{"compound": "BaNiS₃", "space_group": "P6₃/mmc, no. 194", "method": "LAK", "calculated smallest direct gap [eV]": 0.180}